Computed values

* Cs₂MnPo₂S₆ (P6₃/mcm): r²SCAN+rVV10 energy above hull 0.0 meV/atom, cohesive energy 3.31 eV/atom, density 4.72 g/cm³, formation energy with spin-orbit coupling -0.650 eV/atom
* La₆AgAl (I4/mmm): r2SCAN field gradient Vzz (Ag) -1.92 ×10²¹ V/m², field gradient's asymmetry (Ag) 0.00, field gradient Vzz (Al) -1.02 ×10²¹ V/m², field gradient's asymmetry (Al) 0.00, quadrupole coupling size (Al) 3.62 MHz, highest NQR line (Al) 1.09 MHz